DFT results

Formula, Space group, Functional, Result
N2 Ni1 Zr2, I4/mmm, DFT-r2SCAN, hyperbolic bandwidth 0.00 eV; C* 3; L* value 66.1; a* (redness/greenness) 0.00; yellowness (b*) 3; lowest plasma energy Ep over electric-field directions 3.54 eV
SrIrIn2, Cmcm, r²SCAN+rVV10, hyperbolic bandwidth 0.00 eV; C* 5; L* value 75; a* (redness/greenness) 5; yellowness (b*) 2; lowest plasma energy Ep over electric-field directions 2.90 eV
NdRh2Al10, Cmcm, DFT-r2SCAN, hyperbolic bandwidth 0.00 eV; C* 1; L* value 82; a* (redness/greenness) 0.00; yellowness (b*) 1; lowest plasma energy Ep over electric-field directions 2.48 eV
shandite Co₃Sn₂S₂, -, DFT-r2SCAN, hyperbolic bandwidth 0.00 eV; C* 1; L* value 71.5; a* (redness/greenness) 1; yellowness (b*) 0.0; α_sol (flat surface) 54 %
C3 Ge1 Nb6, P2₁/m, DFT-r2SCAN, hyperbolic bandwidth 0.00 eV; C* 4; L* value 78; a* (redness/greenness) 1; yellowness (b*) 3; lowest plasma energy Ep over electric-field directions 1.96 eV
stannite Cu2CdSnSe4, I-42m, r²SCAN+rVV10, hyperbolic bandwidth 0.00 eV; C* 2; L* value 57; a* (redness/greenness) -1; yellowness (b*) -2; α_sol (flat surface) 71 %
Bi1 Ni2 O4, Fd3̄m, DFT-r2SCAN, hyperbolic bandwidth 0.00 eV; C* 5; L* value 52; a* (redness/greenness) 4; yellowness (b*) -4; lowest plasma energy Ep over electric-field directions 1.16 eV
B3 C4 Lu4, C2/m, DFT-r2SCAN, hyperbolic bandwidth 0.00 eV; C* 2; L* value 62.6; a* (redness/greenness) 0.00; yellowness (b*) 2; lowest plasma energy Ep over electric-field directions 2.24 eV
Ga4 Ni4 Y3, Immm, DFT-r2SCAN, hyperbolic bandwidth 0.00 eV; C* 3; L* value 77; a* (redness/greenness) 3; yellowness (b*) 1; lowest plasma energy Ep over electric-field directions 2.49 eV
NbOsB, Pbam, DFT-r2SCAN, hyperbolic bandwidth 0.00 eV; C* 1; L* value 79; a* (redness/greenness) 0.00; yellowness (b*) -1; lowest plasma energy Ep over electric-field directions 1.65 eV
Ge1 Ti2, P6̄2m, DFT-r2SCAN, hyperbolic bandwidth 0.00 eV; C* 9; L* value 73; a* (redness/greenness) 9; yellowness (b*) 2; lowest plasma energy Ep over electric-field directions 1.65 eV
Bi1 Te3 Y4, I4/mmm, r²SCAN+D4, hyperbolic bandwidth 0.00 eV; C* 10; L* value 53; a* (redness/greenness) -3; yellowness (b*) -10; lowest plasma energy Ep over electric-field directions 4.15 eV
Hf2 Sn1, P6₃/mmc, DFT-r2SCAN, hyperbolic bandwidth 0.00 eV; C* 4; L* value 77; a* (redness/greenness) 2; yellowness (b*) 3; lowest plasma energy Ep over electric-field directions 2.12 eV
Co1 Fe6 Ge1, P4/mmm, DFT-r2SCAN, hyperbolic bandwidth 0.00 eV; C* 3; L* value 79; a* (redness/greenness) 0.00; yellowness (b*) 3; lowest plasma energy Ep over electric-field directions 5.26 eV
L10 iron palladium, P4/mmm, DFT-r2SCAN, hyperbolic bandwidth 0.00 eV; C* 4; L* value 82; a* (redness/greenness) 1; yellowness (b*) 4; lowest plasma energy Ep over electric-field directions 6.79 eV
HoNi2Ge2, I4/mmm, r²SCAN+rVV10, hyperbolic bandwidth 0.00 eV; C* 3; L* value 68; a* (redness/greenness) 3; yellowness (b*) -2; lowest plasma energy Ep over electric-field directions 4.50 eV
Mg1 Na2 Tl1, F4̄3m, DFT-r2SCAN, hyperbolic bandwidth 0.00 eV; C* 3; L* value 87.7; a* (redness/greenness) 2; yellowness (b*) 3; lowest plasma energy Ep over electric-field directions 4.86 eV
In2 Sb2 Se5, P3̄m1, r²SCAN+rVV10, hyperbolic bandwidth 0.00 eV; C* 5; L* value 75; a* (redness/greenness) 5; yellowness (b*) 0.0; lowest plasma energy Ep over electric-field directions 1.42 eV
BiSc3Te2, R-3m, DFT-r2SCAN, hyperbolic bandwidth 0.00 eV; C* 8; L* value 61.3; a* (redness/greenness) 6; yellowness (b*) -6; lowest plasma energy Ep over electric-field directions 2.80 eV
MgNiIn4, Cmcm, r²SCAN+rVV10, hyperbolic bandwidth 0.00 eV; C* 2; L* value 88; a* (redness/greenness) 0.00; yellowness (b*) 2; lowest plasma energy Ep over electric-field directions 4.40 eV
SrInBi, Pnma, DFT-r2SCAN, hyperbolic bandwidth 0.00 eV; C* 3; L* value 75; a* (redness/greenness) -3; yellowness (b*) -1; α_sol (flat surface) 55 %
Ag5 Al3, Amm2, DFT-r2SCAN, hyperbolic bandwidth 0.00 eV; C* 5; L* value 83; a* (redness/greenness) -3; yellowness (b*) -4; lowest plasma energy Ep over electric-field directions 6.88 eV
ThCu3, P63/mmc, DFT-r2SCAN, hyperbolic bandwidth 0.00 eV; C* 6; L* value 81; a* (redness/greenness) 3; yellowness (b*) 6; lowest plasma energy Ep over electric-field directions 3.47 eV
ordered HgTe₀.₂₅Se₀.₇₅, Pmn2₁, r²SCAN+rVV10, hyperbolic bandwidth 0.00 eV; C* 4; L* value 63; a* (redness/greenness) 2; yellowness (b*) -3; α_sol (flat surface) 69 %
kagome iron germanide, -, DFT-r2SCAN, hyperbolic bandwidth 0.00 eV; C* 2; L* value 77; a* (redness/greenness) -1; yellowness (b*) 2; lowest plasma energy Ep over electric-field directions 2.14 eV
Sn2 Tb1 Zn1, P4/nmm, DFT-r2SCAN, hyperbolic bandwidth 0.00 eV; C* 3; L* value 79.3; a* (redness/greenness) 0.00; yellowness (b*) -3; lowest plasma energy Ep over electric-field directions 3.86 eV
Al5 Cu2 Zr1, I4/mmm, DFT-r2SCAN, hyperbolic bandwidth 0.14 eV; C* 1; L* value 79; a* (redness/greenness) -1; yellowness (b*) 1; lowest plasma energy Ep over electric-field directions 3.44 eV
Ca3Cu6Zn2, Im-3m, DFT-r2SCAN, hyperbolic bandwidth 0.00 eV; C* 11; L* value 83; a* (redness/greenness) 3; yellowness (b*) 10; lowest plasma energy Ep over electric-field directions 4.34 eV
Sc4GeSe3, I4/mmm, DFT-r2SCAN, hyperbolic bandwidth 0.00 eV; C* 1; L* value 65; a* (redness/greenness) -1; yellowness (b*) 0.0; lowest plasma energy Ep over electric-field directions 3.49 eV
LaCo2B2, I4/mmm, DFT-r2SCAN, hyperbolic bandwidth 0.00 eV; C* 7; L* value 74; a* (redness/greenness) 1; yellowness (b*) 7; lowest plasma energy Ep over electric-field directions 3.58 eV
CrB-type VB, Cmcm, DFT-r2SCAN, hyperbolic bandwidth 0.00 eV; C* 5; L* value 75; a* (redness/greenness) 5; yellowness (b*) 1; lowest plasma energy Ep over electric-field directions 3.49 eV
Al2 S1 Zr4, C2/m, r²SCAN+rVV10, hyperbolic bandwidth 0.00 eV; C* 2; L* value 75; a* (redness/greenness) 1; yellowness (b*) 2; lowest plasma energy Ep over electric-field directions 2.85 eV